Relaxed structures from a DFT study of I on Sb's site in Al2SbAs (P-4m2)

They can include metastable forms and reference structures, such as a clean host or a free molecule. Learned potentials proposed many of the starting structures, and made any amorphous part.

A periodic cell (Al24As12ISb11, charge +2), relaxed in r2SCAN+rVV10:
48
Lattice="-4.1789 -8.3578 -5.9181 4.1789 -8.3578 5.9181 -8.3578 4.1789 5.9181" pbc="T T T"
As -6.301 -6.274 -2.925
Al -2.103 -12.525 -1.575
Al -6.253 -8.351 -1.555
Al -6.284 -4.154 -1.587
Al -2.124 -4.162 -1.572
Al -2.094 -8.346 -1.538
Sb -4.184 -12.51 0.007
Sb -8.359 -8.349 0.003
Sb -4.179 -8.343 0.04
Sb -8.37 -4.17 0.049
Sb -4.205 -4.181 0.019
Al -4.163 -10.437 1.608
Al -0.008 -10.44 1.598
Al -8.344 -6.285 1.604
Al -4.179 -6.258 1.623
Al -0.008 -6.252 1.599
Al -4.196 -2.099 1.6
Al -8.349 -2.05 1.598
Al -0.002 -14.422 1.772
Al 0.003 -2.262 1.763
As -6.283 -10.414 2.946
As -2.08 -10.441 2.969
As -6.271 -6.257 2.968
As -2.079 -6.254 2.963
As -10.415 -6.237 2.992
As -10.418 -2.092 2.997
As -6.274 -2.08 2.965
As -2.113 -2.058 2.98
Al -6.08 -12.526 4.168
Al 1.902 -8.346 4.165
Al -6.228 -8.336 4.321
Al -2.063 -8.344 4.304
Al -6.275 -4.17 4.312
Al -2.082 -4.177 4.317
Al -6.249 0 4.316
I -8.354 -12.523 5.915
Sb -8.336 -8.353 5.896
Sb -4.145 -8.347 5.912
Sb -8.338 -4.166 5.935
Sb -4.178 -4.162 5.892
Sb -8.353 0.018 5.895
Sb 0.01 -8.349 5.957
Al -4.175 -6.244 7.467
Al -0.001 -6.231 7.504
Al -4.173 -2.092 7.479
As -6.245 -6.284 8.858
As -2.107 -6.281 8.859
As -6.243 -2.049 8.862

A periodic cell (Al24As12ISb11, charge +1, atomic moments summing to 0.3 μB), relaxed in r2SCAN+rVV10 with forces of up to 0.13 eV/Å left:
48
Lattice="-4.1789 -8.3578 -5.9181 4.1789 -8.3578 5.9181 -8.3578 4.1789 5.9181" pbc="T T T"
As -6.338 -6.282 -2.914
Al -2.108 -12.546 -1.609
Al -6.261 -8.356 -1.56
Al -6.254 -4.172 -1.592
Al -2.163 -4.191 -1.614
Al -2.073 -8.377 -1.543
Sb -4.174 -12.527 0.001
Sb -8.362 -8.353 0.007
Sb 0.018 -8.372 0.036
Sb -4.176 -8.347 0.025
Sb -8.365 -4.167 0.025
Sb -4.19 -4.175 0.039
Al -0.014 -10.509 1.589
Al -4.169 -10.444 1.595
Al -8.346 -6.272 1.596
Al -4.173 -6.26 1.617
Al -0.011 -6.25 1.567
Al -8.333 -2.07 1.596
Al -4.175 -2.096 1.613
Al 0.011 -2.213 1.688
Al 0.011 -13.917 2.131
As -6.282 -10.446 2.943
As -2.09 -10.455 2.96
As -10.43 -6.251 2.969
As -6.267 -6.262 2.964
As -2.071 -6.259 2.961
As -10.369 -2.132 3.008
As -6.26 -2.085 2.968
As -2.079 -2.063 2.973
Al -6.129 -12.547 4.206
Al 1.947 -8.377 4.179
Al -6.233 -8.354 4.307
Al -2.065 -8.358 4.297
Al -6.282 -4.175 4.321
Al -2.074 -4.18 4.315
Al -6.26 -0.002 4.322
Sb -8.35 -8.371 5.839
I -8.362 -12.491 5.89
Sb -4.151 -8.358 5.906
Sb 0.017 -8.366 5.933
Sb -4.175 -4.17 5.89
Sb -8.382 0.029 5.874
Al -4.18 -6.254 7.472
Al -0.009 -6.257 7.497
Al -4.184 -2.096 7.485
As -6.254 -6.299 8.846
As -2.109 -6.285 8.855
As -6.264 -2.083 8.854

A periodic cell (Al24As12ISb11, charge +1, atomic moments summing to 0.2 μB), relaxed in r2SCAN+rVV10 with forces of up to 0.19 eV/Å left:
48
Lattice="-4.1789 -8.3578 -5.9181 4.1789 -8.3578 5.9181 -8.3578 4.1789 5.9181" pbc="T T T"
As -6.264 -6.26 -2.945
Al -2.107 -12.515 -1.611
Al -6.243 -8.343 -1.585
Al -2.104 -8.346 -1.595
Al -6.268 -4.15 -1.599
Al -2.116 -4.173 -1.616
Sb -4.182 -12.514 -0.011
Sb -4.173 -8.345 0.018
Sb -8.368 -4.163 0.014
Sb -4.183 -4.169 0.002
Al -4.161 -10.441 1.594
Al -0.006 -10.411 1.577
Al -8.355 -6.276 1.574
Al -4.174 -6.253 1.6
Al -0.012 -6.271 1.562
Al -4.18 -2.089 1.593
Al -8.352 -2.037 1.561
Al 0.004 -14.449 1.694
Al 0.003 -2.218 1.682
As -6.287 -10.418 2.927
As -6.278 -6.255 2.937
As -2.076 -6.247 2.945
As -10.431 -2.091 2.95
As -6.277 -2.073 2.937
As -2.075 -10.442 2.952
As -10.436 -6.239 2.951
As -2.086 -2.06 2.961
Al 1.495 -8.35 3.852
Al -6.126 -12.514 4.19
Al -6.262 -8.334 4.302
Al -2.013 -8.342 4.285
Al -6.282 -4.166 4.287
Al -2.084 -4.174 4.306
Al -6.265 0.011 4.293
Sb -4.147 -8.346 5.849
Sb -8.362 -8.336 5.882
I 4.125 -8.335 5.876
Sb -8.359 -4.168 5.879
Sb -4.188 -4.157 5.877
Sb -8.368 0.019 5.871
Sb -4.177 0.016 5.88
Sb 0.014 -8.332 5.982
Al -4.164 -6.263 7.435
Al 0.014 -6.221 7.512
Al -4.176 -2.071 7.458
As -6.241 -6.327 8.802
As -2.108 -6.258 8.849
As -6.259 -2.009 8.81

A periodic cell (Al24As12ISb11), relaxed in r2SCAN+rVV10:
48
Lattice="-4.1789 -8.3578 -5.9181 4.1789 -8.3578 5.9181 -8.3578 4.1789 5.9181" pbc="T T T"
I -4.213 -8.305 -5.094
As -2.019 -10.484 -2.81
As -6.382 -6.204 -2.843
As -2.019 -6.196 -2.796
Al -6.311 -8.346 -1.565
Al -2.04 -12.608 -1.526
Al -2.087 -8.342 -1.516
Al -6.542 -4.119 -1.503
Al -2.156 -4.098 -1.488
Sb -8.845 -4.164 -0.152
Sb -4.209 -8.347 0.014
Sb 0.023 -8.341 0.031
Sb -4.34 -4.165 0.01
Sb -0.019 -4.056 0.036
Al -8.457 -6.21 1.498
Al -8.461 -2.116 1.493
Al -4.194 -2.019 1.52
Al -4.179 -10.45 1.585
Al -0.011 -10.483 1.574
Al -4.218 -6.254 1.61
Al -0.005 -6.219 1.593
Al -0.009 -14.326 2.024
Al -0.008 -2.306 1.986
As -6.321 -10.42 2.848
As -2.094 -10.467 2.948
As -6.356 -6.263 2.901
As -2.095 -6.268 2.95
As -6.34 -2.092 2.862
As -2.197 -2.134 3.064
Al 2.792 -8.403 3.956
Al -6.244 -8.378 4.236
Al -6.356 -0.003 4.22
Al -1.89 -8.375 4.297
Al -6.303 -4.169 4.254
Al -2.138 -4.237 4.382
Sb 0.396 -8.389 5.713
Sb -4.092 -8.42 5.766
Sb -4.28 0.042 5.833
Sb -8.28 -8.448 5.943
Sb -4.255 -4.213 5.916
Sb 0.004 -4.193 5.922
Al -4.211 -6.394 7.396
Al 0.041 -6.368 7.397
Al -4.215 -2.028 7.405
As -2.103 -6.367 8.699
As -6.255 -6.36 8.804
As -6.241 -2.043 8.826
Al -2.773 -4.233 9.835

A periodic cell (Al48As24ISb23, charge +2), relaxed in r2SCAN+rVV10:
96
Lattice="0 8.3578 11.8363 8.3578 -12.5367 0 8.3578 12.5367 0" pbc="T T T"
Sb 4.193 -4.19 0.004
Sb 12.524 -4.19 0.003
Sb 4.181 0.002 0.032
Sb 8.359 0.002 0.012
Sb 12.537 0.001 0.032
Sb 4.192 4.191 0
Sb 8.359 4.192 0.003
Sb 12.527 4.191 0.001
I 8.357 12.538 0.007
Al 8.359 -6.27 1.601
Al 4.192 -2.113 1.596
Al 8.358 -2.098 1.594
Al 12.525 -2.114 1.596
Al 4.195 2.118 1.597
Al 8.358 2.101 1.599
Al 12.522 2.118 1.596
Al 4.183 6.268 1.606
Al 8.359 6.275 1.605
Al 12.535 6.267 1.606
Al 8.359 -10.249 1.766
Al 8.359 10.251 1.762
As 6.27 -6.272 2.955
As 10.448 -6.271 2.955
As 6.269 -2.084 2.958
As 10.448 -2.084 2.958
As 2.114 2.075 2.988
As 6.269 2.092 2.964
As 10.447 2.092 2.964
As 14.603 2.074 2.986
As 6.272 6.273 2.961
As 10.445 6.273 2.96
As 6.248 10.465 2.986
As 10.469 10.463 2.986
Al 6.265 -4.179 4.307
Al 10.451 -4.178 4.308
Al 6.273 0.002 4.321
Al 10.443 0.002 4.32
Al 2.093 4.2 4.339
Al 6.277 4.184 4.324
Al 10.439 4.184 4.324
Al 14.623 4.199 4.338
Al 6.274 8.341 4.34
Al 10.443 8.341 4.341
Al 2.082 -0.001 4.375
Al 14.634 0 4.375
Sb 8.358 -4.176 5.889
Sb 4.195 0.012 5.924
Sb 8.359 0.01 5.917
Sb 12.522 0.01 5.924
Sb 4.187 4.167 5.916
Sb 8.358 4.183 5.925
Sb 12.531 4.171 5.916
Sb 4.173 8.361 5.912
Sb 8.359 8.363 5.929
Sb 12.545 8.362 5.913
Sb 8.358 16.709 5.921
Sb 8.358 12.535 5.958
Al 8.359 -6.253 7.475
Al 8.36 -2.096 7.473
Al 4.182 2.093 7.526
Al 8.36 2.093 7.515
Al 12.537 2.094 7.524
Al 4.202 6.266 7.497
Al 8.358 6.27 7.519
Al 12.515 6.267 7.497
Al 8.359 10.438 7.536
Al 4.2 10.45 7.503
Al 12.518 10.451 7.502
Al 8.359 14.637 7.533
As 6.282 -2.067 8.857
As 10.436 -2.067 8.859
As 6.273 2.09 8.879
As 10.446 2.089 8.878
As 2.08 6.25 8.856
As 14.637 6.249 8.856
As 6.267 6.268 8.883
As 10.448 6.268 8.883
As 6.265 10.448 8.889
As 10.452 10.448 8.889
As 6.268 14.631 8.883
As 10.449 14.631 8.883
Al 2.284 8.36 10.085
Al 14.431 8.359 10.083
Al 6.243 0.014 10.245
Al 10.474 0.014 10.246
Al 2.119 4.171 10.247
Al 6.275 4.177 10.24
Al 10.441 4.177 10.239
Al 14.598 4.171 10.248
Al 6.277 8.357 10.238
Al 10.44 8.357 10.238
Al 6.277 12.541 10.243
Al 10.442 12.541 10.243
Sb 8.358 -0.006 11.809
Sb 8.359 4.168 11.835
Sb 8.359 16.723 11.806

A periodic cell (Al48As24ISb23), relaxed in r2SCAN+rVV10:
96
Lattice="0 8.3578 11.8363 8.3578 -12.5367 0 8.3578 12.5367 0" pbc="T T T"
Sb 8.355 -8.422 0.011
Sb 8.351 -4.196 0.012
Sb 8.354 8.417 0.011
I 8.345 12.532 0.766
Al 4.13 -2.02 1.501
Al 12.569 -2.019 1.501
Al 4.132 2.006 1.485
Al 12.567 2.009 1.484
Al 8.355 -6.294 1.6
Al 8.351 -2.073 1.581
Al 8.351 2.074 1.567
Al 4.177 6.263 1.583
Al 8.355 6.287 1.596
Al 12.529 6.261 1.583
Al 8.349 -10.186 1.961
Al 8.349 10.18 1.964
As 6.223 -2.068 2.898
As 10.477 -2.066 2.898
As 6.224 2.073 2.877
As 10.476 2.074 2.88
As 6.252 -6.259 2.953
As 10.454 -6.26 2.955
As 2.168 2.118 3.045
As 14.529 2.122 3.047
As 6.259 6.256 2.955
As 10.449 6.259 2.959
As 6.178 10.39 3.067
As 10.521 10.393 3.065
Al 6.256 -4.15 4.291
Al 10.449 -4.149 4.29
Al 6.24 0.013 4.26
Al 10.459 0.014 4.263
Al 6.256 4.142 4.279
Al 10.442 4.144 4.283
Al 2.089 -0.007 4.378
Al 14.616 -0.006 4.375
Al 2.146 4.22 4.359
Al 14.555 4.223 4.358
Al 6.22 8.29 4.394
Al 10.483 8.294 4.395
Sb 8.349 0.056 5.81
Sb 16.709 4.129 5.84
Sb 8.353 -4.161 5.886
Sb 4.199 -0.002 5.924
Sb 12.508 0.003 5.922
Sb 4.222 4.18 5.942
Sb 8.348 4.176 5.887
Sb 12.481 4.188 5.945
Sb 8.352 8.338 5.933
Sb 4.132 8.339 5.956
Sb 12.575 8.342 5.959
Sb 8.351 12.506 5.955
Al 8.354 -6.332 7.42
Al 8.359 -2.002 7.416
Al 4.183 2.084 7.529
Al 8.351 2.089 7.483
Al 12.523 2.087 7.529
Al 4.19 6.251 7.542
Al 8.353 6.256 7.529
Al 12.518 6.256 7.549
Al 4.185 10.454 7.517
Al 12.533 10.453 7.526
Al 8.352 14.627 7.507
Al 8.357 10.408 7.554
As 6.301 -2.024 8.809
As 10.421 -2.019 8.802
As 2.06 6.182 8.804
As 14.653 6.187 8.811
As 6.283 2.096 8.881
As 10.42 2.092 8.877
As 6.266 6.274 8.901
As 10.437 6.273 8.903
As 6.255 10.429 8.899
As 10.456 10.424 8.902
As 6.271 14.618 8.88
As 10.434 14.617 8.878
Al 1.409 8.348 9.855
Al 15.325 8.348 9.861
Al 6.267 0.002 10.229
Al 10.444 0.001 10.229
Al 2.088 4.167 10.235
Al 6.266 4.18 10.245
Al 10.437 4.176 10.243
Al 14.616 4.169 10.239
Al 6.261 12.527 10.239
Al 10.448 12.526 10.235
Al 10.564 8.347 10.299
Al 6.132 8.35 10.293
Sb 3.797 8.347 11.627
Sb 12.897 8.349 11.628
Sb 4.17 4.176 11.832
Sb 12.531 4.178 11.832
Sb 8.347 8.356 11.798
Sb 4.165 12.527 11.827
Sb 12.543 12.528 11.821
Sb 8.357 12.551 11.831

A periodic cell (Al48As24ISb23, charge +1, atomic moments summing to 0.3 μB), relaxed in r2SCAN+rVV10:
96
Lattice="0 8.3578 11.8363 8.3578 -12.5367 0 8.3578 12.5367 0" pbc="T T T"
Sb 8.345 -4.201 0.013
Sb 4.167 -0.001 0.017
Sb 8.351 0.007 0.006
Sb 12.535 -0.001 0.016
Al 8.348 -6.33 1.582
Al 4.183 -2.11 1.59
Al 8.35 -2.096 1.584
Al 12.517 -2.111 1.588
Al 4.2 2.105 1.594
Al 8.349 2.105 1.597
Al 12.5 2.105 1.594
Al 4.168 6.267 1.6
Al 8.347 6.27 1.598
Al 12.527 6.267 1.6
Al 8.348 10.31 1.694
Al 8.352 -9.707 2.173
As 6.259 -6.277 2.944
As 10.437 -6.276 2.943
As 6.261 -2.085 2.954
As 10.438 -2.084 2.954
As 2.16 2.045 2.998
As 6.269 2.092 2.963
As 10.429 2.091 2.962
As 14.54 2.053 2.999
As 6.26 6.266 2.952
As 10.434 6.266 2.952
As 6.248 10.462 2.966
As 10.448 10.457 2.963
Al 6.253 -4.188 4.296
Al 10.443 -4.187 4.296
Al 6.259 0.001 4.318
Al 10.437 0 4.319
Al 2.051 4.176 4.305
Al 6.257 4.183 4.328
Al 10.434 4.181 4.325
Al 14.64 4.179 4.313
Al 6.269 8.342 4.321
Al 10.428 8.34 4.322
Al 2.087 -0.017 4.366
Al 14.612 -0.011 4.367
Sb 8.349 -4.189 5.884
Sb 4.187 -0.003 5.934
Sb 8.347 0.006 5.914
Sb 12.511 -0.005 5.934
Sb 4.155 4.185 5.904
Sb 8.347 4.177 5.917
Sb 12.534 4.186 5.904
Sb 4.169 8.355 5.899
Sb 8.349 8.357 5.922
Sb 12.528 8.356 5.901
Sb 8.351 12.537 5.941
Sb 8.349 16.699 5.93
Al 8.349 -6.267 7.481
Al 8.351 -2.103 7.471
Al 4.17 2.104 7.506
Al 8.348 2.091 7.515
Al 12.525 2.104 7.506
Al 4.196 6.266 7.495
Al 8.348 6.263 7.514
Al 12.498 6.267 7.496
Al 4.183 10.432 7.506
Al 8.349 10.441 7.523
Al 12.517 10.433 7.506
Al 8.347 14.629 7.535
As 14.619 6.247 8.848
As 6.274 -2.091 8.857
As 10.426 -2.089 8.859
As 6.255 2.091 8.868
As 10.441 2.091 8.87
As 2.077 6.248 8.85
As 6.262 6.265 8.881
As 10.432 6.267 8.882
As 6.257 10.443 8.882
As 10.441 10.444 8.881
As 6.25 14.621 8.877
As 10.443 14.621 8.876
Al 2.221 8.342 10.116
Al 14.478 8.34 10.113
Al 6.23 0.005 10.223
Al 10.464 0.005 10.227
Al 2.103 4.166 10.233
Al 6.272 4.173 10.241
Al 10.419 4.175 10.241
Al 14.592 4.166 10.233
Al 6.264 8.352 10.234
Al 10.435 8.355 10.234
Al 6.26 12.534 10.24
Al 10.437 12.535 10.239
I 8.349 -4.138 11.822
Sb 8.345 -0.035 11.757
Sb 4.178 4.167 11.831
Sb 12.515 4.166 11.828
Sb 4.176 12.541 11.834
Sb 8.349 12.547 11.83
Sb 12.522 12.541 11.834
Sb 8.348 16.717 11.802

A periodic cell (Al24As12ISb11), relaxed in r2SCAN+rVV10:
48
Lattice="-4.1789 -8.3578 -5.9181 4.1789 -8.3578 5.9181 -8.3578 4.1789 5.9181" pbc="T T T"
As -2.112 -10.452 -2.99
As -6.347 -6.305 -2.952
Al -2.143 -12.561 -1.656
Al -2.312 -4.229 -1.712
Al -2.084 -8.404 -1.569
Al -6.282 -8.348 -1.578
Al -6.222 -4.199 -1.634
Sb -0.129 -4.188 -0.103
Sb -4.195 -8.352 0.01
Sb -8.361 -4.187 -0.013
Sb -0.027 -8.482 0.061
Sb -4.221 -4.176 0.081
Al -0.054 -6.295 1.511
Al -0.037 -10.682 1.621
Al -4.203 -10.457 1.578
Al -8.373 -6.282 1.572
Al -4.198 -6.275 1.622
Al -0.025 -2.246 1.631
Al -8.361 -2.111 1.595
Al -4.196 -2.1 1.638
Al 0 -13.609 2.32
As -6.31 -10.473 2.929
As 2.045 -6.281 2.898
As -2.136 -10.462 2.951
As -6.298 -6.286 2.957
As -2.09 -6.279 2.955
As -10.406 -2.204 2.955
As -6.291 -2.107 2.978
As -2.087 -2.071 2.972
Al -6.167 -12.57 4.216
Al 1.939 -8.384 4.167
Al -6.27 -8.378 4.302
Al -2.098 -8.376 4.293
Al -6.334 -4.205 4.332
Al -2.092 -4.193 4.301
Al -6.313 -0.022 4.332
Sb -8.401 -8.485 5.777
Sb -4.181 -8.381 5.91
Sb -0.006 -8.387 5.922
I 4.14 -8.319 5.887
Sb -4.199 -4.192 5.87
Sb -0.013 -4.19 5.907
Sb -4.21 -0.018 5.912
Al -4.195 -6.265 7.47
Al -0.025 -6.276 7.497
Al -4.216 -2.122 7.474
As -6.261 -6.298 8.836
As -2.128 -6.306 8.851

A periodic cell (Al48As24ISb23), relaxed in r2SCAN+rVV10:
96
Lattice="0 8.3578 11.8363 8.3578 -12.5367 0 8.3578 12.5367 0" pbc="T T T"
Sb 4.172 0.004 0.014
Sb 12.532 0.005 0.017
Sb 8.338 -4.278 0.053
Al 8.354 -6.479 1.619
Al 4.181 -2.111 1.582
Al 8.349 -2.125 1.566
Al 12.519 -2.11 1.583
Al 4.195 2.098 1.608
Al 8.349 2.094 1.593
Al 12.511 2.105 1.608
Al 4.175 6.274 1.59
Al 8.345 6.256 1.588
Al 12.526 6.27 1.594
Al 8.346 10.322 1.673
Al 8.363 -9.422 2.336
As 6.245 -6.269 2.941
As 10.459 -6.252 2.935
As 6.263 -2.083 2.947
As 10.436 -2.078 2.947
As 6.264 6.26 2.945
As 10.429 6.258 2.941
As 2.149 2.006 2.956
As 14.559 2.042 2.966
As 6.274 2.094 2.961
As 10.425 2.095 2.958
As 10.444 10.446 2.954
As 6.251 10.46 2.961
Al 1.936 4.163 4.227
Al 6.247 -4.186 4.289
Al 10.456 -4.178 4.288
Al 2.095 -0.014 4.345
Al 6.254 0.001 4.314
Al 10.439 0.004 4.314
Al 14.611 0.006 4.347
Al 6.232 4.18 4.334
Al 10.434 4.18 4.328
Al 14.693 4.169 4.279
Al 6.27 8.338 4.31
Al 10.427 8.331 4.31
Sb 8.352 -4.195 5.875
Sb 4.182 -0.013 5.934
Sb 8.347 0.007 5.909
Sb 12.516 -0.015 5.927
Sb 4.084 4.184 5.852
Sb 8.337 4.172 5.909
Sb 12.559 4.187 5.879
Sb 4.177 8.349 5.899
Sb 8.349 8.357 5.919
Sb 12.523 8.35 5.897
Sb 8.354 12.545 5.926
Sb 8.336 16.7 5.979
Al 8.349 -6.261 7.498
Al 8.351 -2.108 7.465
Al 4.16 2.121 7.477
Al 8.345 2.091 7.514
Al 12.52 2.109 7.484
Al 4.195 6.241 7.477
Al 8.348 6.256 7.509
Al 12.492 6.256 7.488
Al 4.187 10.423 7.503
Al 12.515 10.423 7.503
Al 8.35 10.451 7.512
Al 8.342 14.62 7.549
As 6.269 -2.1 8.847
As 10.432 -2.095 8.849
As 6.24 2.102 8.849
As 2.084 6.255 8.849
As 14.61 6.255 8.846
As 10.446 2.099 8.859
As 6.262 6.251 8.873
As 10.427 6.259 8.884
As 6.262 10.438 8.877
As 10.438 10.442 8.876
As 6.235 14.61 8.875
As 10.448 14.61 8.873
Al 2.222 8.344 10.121
Al 14.481 8.342 10.121
Al 6.231 0.011 10.194
Al 10.455 0.01 10.208
Al 2.098 4.164 10.22
Al 6.287 4.166 10.248
Al 14.595 4.165 10.219
Al 6.259 8.341 10.222
Al 10.437 8.351 10.23
Al 6.246 12.527 10.241
Al 10.445 12.53 10.241
Al 10.395 4.167 10.255
Sb 8.337 -0.123 11.7
I 8.351 -4.122 11.823
Sb 4.173 4.167 11.819
Sb 12.519 4.171 11.813
Sb 8.347 8.35 11.832
Sb 4.164 12.533 11.834
Sb 8.345 12.532 11.819
Sb 12.532 12.535 11.831
Sb 8.346 16.711 11.797

A periodic cell (Al24As12ISb11, charge +2), relaxed in HSE06:
48
Lattice="-4.1789 -8.3578 -5.9181 4.1789 -8.3578 5.9181 -8.3578 4.1789 5.9181" pbc="T T T"
As -6.294 -6.27 -2.924
As -2.066 -6.266 -2.924
Al -2.102 -12.53 -1.57
Al -6.256 -8.351 -1.554
Al -6.276 -4.153 -1.577
Al -2.12 -4.159 -1.567
Al -2.095 -8.346 -1.542
Sb -4.182 -12.512 0.011
Sb -8.359 -8.347 0.006
Sb -4.179 -8.339 0.031
Sb -8.366 -4.17 0.044
Sb -4.196 -4.179 0.022
Al -4.16 -10.43 1.599
Al -0.013 -10.436 1.594
Al -8.345 -6.281 1.602
Al -4.178 -6.258 1.617
Al -0.012 -6.257 1.591
Al -8.35 -2.052 1.595
Al -4.193 -2.098 1.597
Al -0.002 -14.411 1.769
Al 0.001 -2.272 1.762
As -6.278 -10.417 2.946
As -2.083 -10.442 2.971
As -6.27 -6.259 2.969
As -2.079 -6.254 2.964
As -10.42 -6.245 2.993
As -6.273 -2.078 2.964
As -2.11 -2.064 2.983
Al -6.073 -12.525 4.171
Al 1.895 -8.346 4.164
Al -6.231 -8.338 4.325
Al -2.071 -8.344 4.309
Al -6.273 -4.169 4.315
Al -2.083 -4.181 4.328
Al -6.246 0.002 4.32
I -8.356 -12.521 5.917
Sb 0.006 -8.351 5.949
Sb -8.338 -8.348 5.898
Sb -4.15 -8.346 5.915
Sb -8.342 -4.168 5.928
Sb -4.18 -4.164 5.897
Sb -8.351 0.015 5.896
Al -4.175 -6.244 7.469
Al 0.006 -6.238 7.498
Al -4.174 -2.091 7.479
As -6.25 -6.282 8.858
As -2.1 -6.277 8.859
As -6.249 -2.053 8.861

A periodic cell (Al24As12ISb11, charge +1, net moment 1 μB), relaxed in HSE06:
48
Lattice="-4.1789 -8.3578 -5.9181 4.1789 -8.3578 5.9181 -8.3578 4.1789 5.9181" pbc="T T T"
As -6.335 -6.282 -2.912
Al -2.12 -12.542 -1.611
Al -6.257 -8.354 -1.554
Al -6.263 -4.171 -1.593
Al -2.16 -4.192 -1.605
Al -2.075 -8.373 -1.543
Sb -4.179 -12.524 0.005
Sb -8.358 -8.358 0.012
Sb 0.013 -8.369 0.036
Sb -4.172 -8.348 0.029
Sb -8.371 -4.164 0.028
Sb -4.2 -4.179 0.035
Al -0.013 -10.507 1.584
Al -4.169 -10.444 1.599
Al -8.345 -6.271 1.59
Al -4.174 -6.264 1.616
Al -0.013 -6.251 1.572
Al -8.332 -2.067 1.596
Al -4.175 -2.095 1.609
Al 0.009 -2.223 1.69
Al 0.011 -13.9 2.137
As -6.284 -10.442 2.944
As -2.088 -10.455 2.958
As -6.269 -6.264 2.963
As -2.075 -6.263 2.962
As -10.427 -6.248 2.967
As -10.37 -2.127 3.008
As -6.258 -2.087 2.968
As -2.083 -2.059 2.973
Al -6.13 -12.549 4.2
Al 1.946 -8.38 4.175
Al -6.222 -8.353 4.312
Al -2.064 -8.36 4.299
Al -6.285 -4.178 4.323
Al -2.07 -4.18 4.311
Al -6.253 -0.003 4.323
Sb -8.354 -8.367 5.831
I -8.364 -12.502 5.887
Sb -4.141 -8.354 5.914
Sb 0.018 -8.361 5.936
Sb -4.171 -4.171 5.881
Sb -8.374 0.019 5.875
Al -0.006 -6.252 7.497
Al -4.181 -6.248 7.47
Al -4.183 -2.105 7.481
As -6.255 -6.307 8.845
As -2.108 -6.289 8.851
As -6.26 -2.083 8.855

A periodic cell (Al24As12ISb11), relaxed in HSE06:
48
Lattice="-4.1789 -8.3578 -5.9181 4.1789 -8.3578 5.9181 -8.3578 4.1789 5.9181" pbc="T T T"
I -4.204 -8.307 -5.076
As -2.011 -10.486 -2.817
As -6.386 -6.195 -2.844
As -2.011 -6.194 -2.806
Al -6.304 -8.342 -1.572
Al -2.05 -12.607 -1.528
Al -2.097 -8.341 -1.523
Al -6.543 -4.116 -1.493
Al -2.159 -4.1 -1.489
Sb -8.854 -4.162 -0.162
Sb -4.212 -8.344 0.021
Sb 0.018 -8.345 0.024
Sb -4.339 -4.159 0.015
Sb -0.012 -4.065 0.03
Al -8.451 -6.198 1.487
Al -8.45 -2.128 1.486
Al -4.2 -2.006 1.513
Al -4.176 -10.454 1.582
Al -0.017 -10.484 1.575
Al -4.219 -6.25 1.611
Al -0.012 -6.222 1.591
Al -0.009 -14.318 2.03
Al -0.01 -2.319 1.997
As -6.317 -10.421 2.847
As -6.358 -6.263 2.901
As -6.337 -2.092 2.865
As -2.095 -10.466 2.955
As -2.097 -6.279 2.956
As -2.205 -2.134 3.061
Al 2.79 -8.399 3.952
Al -6.241 -8.379 4.239
Al -6.346 0 4.22
Al -1.886 -8.38 4.313
Al -6.297 -4.17 4.257
Al -2.138 -4.239 4.378
Sb 0.41 -8.386 5.708
Sb -4.094 -8.424 5.773
Sb -4.271 0.046 5.833
Sb -8.285 -8.446 5.937
Sb -4.249 -4.21 5.923
Sb -0.003 -4.205 5.927
Al -4.212 -6.393 7.396
Al 0.038 -6.38 7.395
Al -4.214 -2.027 7.406
As -2.103 -6.36 8.7
As -6.26 -6.357 8.804
As -6.248 -2.043 8.822
Al -2.779 -4.229 9.834

A periodic cell (Al24As12ISb11, charge +2), relaxed in DD-RSH-CAM:
48
Lattice="-4.1789 -8.3578 -5.9181 4.1789 -8.3578 5.9181 -8.3578 4.1789 5.9181" pbc="T T T"
As -6.301 -6.274 -2.924
Al -2.102 -12.525 -1.568
Al -6.284 -4.155 -1.579
Al -2.123 -4.162 -1.564
Al -6.254 -8.35 -1.546
Al -2.093 -8.346 -1.53
Sb -4.183 -12.509 0.006
Sb -8.362 -8.349 0.003
Sb -4.179 -8.343 0.038
Sb -8.37 -4.171 0.049
Sb -4.204 -4.181 0.017
Al -4.162 -10.437 1.6
Al -0.009 -10.441 1.591
Al -8.344 -6.285 1.597
Al -4.178 -6.258 1.614
Al -0.009 -6.251 1.591
Al -4.195 -2.099 1.591
Al -8.349 -2.05 1.591
Al -0.003 -14.421 1.764
Al 0.002 -2.262 1.755
As -6.282 -10.414 2.946
As -2.08 -10.44 2.97
As -6.269 -6.256 2.969
As -2.079 -6.255 2.964
As -10.416 -6.237 2.994
As -10.419 -2.092 2.997
As -6.273 -2.08 2.965
As -2.113 -2.058 2.982
Al -6.079 -12.526 4.177
Al 1.903 -8.345 4.173
Al -6.228 -8.336 4.327
Al -2.063 -8.344 4.313
Al -6.274 -4.17 4.321
Al -2.082 -4.178 4.325
Al -6.249 0 4.323
I -8.353 -12.523 5.915
Sb -8.336 -8.353 5.895
Sb -4.147 -8.347 5.912
Sb -8.337 -4.166 5.935
Sb -4.178 -4.163 5.892
Sb -8.353 0.018 5.894
Sb 0.01 -8.349 5.955
Al -4.175 -6.244 7.461
Al 0 -6.231 7.494
Al -4.174 -2.092 7.472
As -6.246 -6.284 8.859
As -2.106 -6.281 8.859
As -6.244 -2.049 8.862
